Calculated properties

| Crystal | Space group | Case | Method | Remark | Site-projected net spin of p character (PAW sphere) [electrons] |
|---|---|---|---|---|---|
| rock-salt MgO | - | oxygen-site nitrogen neighboring a magnesium vacancy defect (NO–VMg), charge -1, spin 1, about C2v symmetry, nucleus: O with 6 Mg at 2.09 to 2.15 Å, 2.97 Å from the atom with the most spin, mean of 4 alike | DFT-HSE06 | - | 0.022 |
| monoclinic HfO₂ | - | hafnium-site lutetium neighboring an interstitial copper atom (Lu_Hf–Cuᵢ), charge -1, spin 1/2, about C1 symmetry, nucleus: O with 1 Cu at 1.96 Å, 2 Hf at 2.07 to 2.11 Å and 1 Lu at 2.22 Å, 1.96 Å from the atom with the most spin | DFT-HSE06 | this charge is never the stable one | 0.056 |
| HfZrO4 | Pc | Si on Hf's site next to interstitial H, polar orthorhombic phase, Hf and Zr in alternate (001) planes, charge 0, spin 1/2, about C1 symmetry, nucleus: O with 1 Si at 1.66 Å and 2 Zr at 2.10 to 2.28 Å, 1.66 Å from the atom with the most spin | DFT-HSE06 | this charge is never the stable one | 0.040 |
| rutile GeO₂ | - | germanium-site platinum (PtGe), charge +1, spin 1/2, about D2h symmetry, nucleus: O with 2 Ge at 1.88 to 1.93 Å and 1 Pt at 1.95 Å, 1.95 Å from the atom with the most spin, mean of 4 alike | DFT-HSE06 | - | 0.043 |
| β-Ga2O3 | C2/m | N on O's site next to S on O's site, charge 0, spin 1/2, on the O site with 3 Ga at a mean 1.91 Å and the O site with 3 Ga at a mean 1.87 Å, about C1 symmetry, nucleus: O with 3 Ga at 1.85 to 1.97 Å, 2.64 Å from the atom with the most spin | DFT-HSE06 | this charge is never the stable one | 0.050 |
| diamond-cubic Ge | Fd-3m | N on Ge's site next to interstitial O, at the measured lattice, charge 0, spin 1/2, about C1 symmetry, nucleus: N with 3 Ge at 1.92 to 1.97 Å, part of the defect, 3.03 Å from the atom with the most spin | DFT-HSE06 | - | 0.053 |
| InGaZnO₄ | P2/m | gallium-site manganese (MnGa), Ga and Zn ordered in rows, charge -1, spin 5/2, about Cs symmetry, nucleus: O with 1 Mn at 2.08 Å and 3 In at 2.15 to 2.18 Å, 2.08 Å from the atom with the most spin | DFT-HSE06 | - | 0.021 |
| wurtzite GaN | - | gallium-site calcium neighboring an interstitial hydrogen atom (Ca_Ga–Hᵢ), charge +1, spin 1/2, about C1 symmetry, nucleus: N with 3 Ga at 1.96 to 1.98 Å and 1 Ca at 2.28 Å, with the most spin | DFT-HSE06 | - | 0.495 |
| α-quartz SiO2 | P3221 | Ge on Si's site next to Hf on Si's site, charge -1, spin 1/2, about C1 symmetry, nucleus: O with 1 Si at 1.59 Å and 1 Ge at 1.81 Å, 1.81 Å from the atom with the most spin | DFT-HSE06 | a lower, rearranged state exists | 0.032 |
| Si2N2O | Cmc21 | Al on Si's site next to P on Si's site, charge +1, spin 1/2, about C1 symmetry, nucleus: O with 2 Si at 1.62 Å, 2.68 Å from the atom with the most spin | DFT-HSE06 | - | 0.025 |
| α-Al₂O₃ | - | oxygen-site carbon neighboring aluminum-site zinc (CO–ZnAl), charge +2, spin 1/2, about C1 symmetry, nucleus: O with 1 C at 1.41 Å and 2 Al at 1.88 to 1.98 Å, 1.41 Å from the atom with the most spin | DFT-HSE06 | - | 0.057 |
| beta-Si₃N₄ | - | silicon-site silver (AgSi), charge -2, spin 1/2, about Cs symmetry, nucleus: N with 2 Si at 1.65 Å and 1 Ag at 2.05 Å, 2.05 Å from the atom with the most spin | DFT-HSE06 | - | 0.063 |